Q: What does hybrid DFT (HSE06) give for a Li substitutional on Ga paired with a B substitutional on Ga in wurtzite GaN [#186] (charge -1, spin 1/2, about C1 symmetry, nucleus: Ga with 4 N at 1.93 to 2.01 Å, 2.01 Å from the atom with the most spin) (remark: the isotropic part lacks core polarization)?
A: The ⁶⁹Ga isotropic hyperfine coupling is -94.6 MHz and the anisotropic part (A∥ − a_iso)/2 of the ⁶⁹Ga hyperfine interaction is -1.17 MHz.

Q: What does r²SCAN on HSE06 geometries give for Zn on Ga's site next to interstitial H in beta-Ga2O3 [C2/m] (charge +1, spin 1/2, on the Ga site with 4 O at a mean 1.84 Å, about C1 symmetry, nucleus: Ga with 4 O at 1.81 to 1.86 Å, 3.3 Å from the atom with the most spin) (remark: the isotropic part lacks core polarization; in a test radical the isotropic part was over 25% off the all-electron value)?
A: The ⁶⁹Ga isotropic hyperfine coupling is -33.3 MHz and the anisotropic part (A∥ − a_iso)/2 of the ⁶⁹Ga hyperfine interaction is 0.67 MHz.